When a dilute solid solution of aluminum in ErMnNi<sub>4</sub> (No. 216) is calculated with DFT-r2SCAN (remark: it replaces Mn), the heat of solution at saturation is 0.34 eV and the change of volume is -0.8 Å³ per solute atom. We ran DFT-r2SCAN on a dilute Al solute in CaLa2Mg3 (P4/mmm) (remark: it replaces Mg) and found that its heat of solution at saturation is 0.17 eV and its change of volume is -9.5 Å³ per solute atom. We ran DFT-r2SCAN on a dilute solid solution of palladium in Nb<sub>3</sub>Al<sub>2</sub>C (No. 213) (remark: it replaces Al) and found that its heat of solution at saturation is 0.27 eV and its change of volume is 0.1 Å³ per solute atom. We ran DFT-r2SCAN on a dilute Al solute in CrNb4S8 (P63/mmc) (remark: it replaces Cr) and found that its heat of solution at saturation is 0.01 eV and its change of volume is 0.7 Å³ per solute atom.